Calculated properties

Q: What does PBE0-D3(BJ)/SMD//B3LYP-D4 give for the reaction Si(C(CH3)3)(OH)2-OSiH3 + HF in water that cleaves the Si-O bond (cluster model of low-k film or silane monolayer) (3 further explicit waters, etchant at 1 mol/L, associative path) (remark: this method missed its lab check; in ωB97M-V/SMD it lies below a neighboring minimum, so is no barrier from that side)?
A: The Gibbs free energy change from the isolated reactants to the second transition state (hydrogen transfer) at 25 °C is 66.7 kJ mol⁻¹ and the ΔG(separated reactants → Si-O cleavage TS3) at 25 °C is 64.4 kJ mol⁻¹.

Task: estimate the DLPNO-CCSD(T)/CBS//B3LYP-D4 plus ωB97M-V/SMD solvation result for the reaction of HF with SiF3–OSiH3 (model compound for SiO2) that cleaves the Si–O linkage in aqueous solution (no further explicit waters, etchant at 1 mol/L, associative path) (remark: this method missed its lab check; no saddle was found, so a constrained structure stands in for it; in ωB97M-V/SMD it lies below a neighboring minimum, so is no barrier from that side).
Answer: G_rel(TS2) at 25 °C (Si–O bond rupture, isolated reactants = 0) 19.0 kJ mol⁻¹

Q: What does LC-ωPBE-D3(BJ)/SMD//B3LYP-D4 give for the aqueous cleavage of the Si-N bond of Si(NHSiH3)F2-NHSiH3 (a cluster model of silicon nitride) by HO2⁻ (keeping its O-O bond) (3 further explicit waters, etchant at 1 mol/L, associative path) (remark: this method missed its lab check; in ωB97M-V/SMD it lies below a neighboring minimum, so is no barrier from that side)?
A: The Gibbs free energy change from the isolated reactants to the second transition state (hydrogen transfer) at 25 °C is 0.8 kJ mol⁻¹.

Q: What does ωB97M-V/SMD//B3LYP-D4 give for the aqueous cleavage of the Si-O bond of Si-OH at a corner of the cage Si4O6, whose other corners bear H (a cluster model of SiO2) by water (helped by H3PO4) (3 further explicit waters, etchant at 1 mol/L, associative path) (remark: this method missed its lab check; in ωB97M-V/SMD it lies below a neighboring minimum, so is no barrier from that side; a structure keeps a stray imaginary mode)?
A: The ΔG(TS2, 2 H transfers) vs. separated reactants at 25 °C is 57.4 kJ mol⁻¹.

Q: What does ωB97M-V/C-PCM//B3LYP-D4 give for the aqueous cleavage of the Si-O bond of Si(OH)2F-OSiH3 (a cluster model of SiO2) by HF2⁻ (4 further explicit waters, etchant at 1 mol/L, associative path) (remark: this method missed its lab check; in ωB97M-V/SMD it lies below a neighboring minimum, so is no barrier from that side)?
A: The Gibbs free energy change from the isolated reactants to the second transition state (hydrogen transfer) at 25 °C is 27.5 kJ mol⁻¹.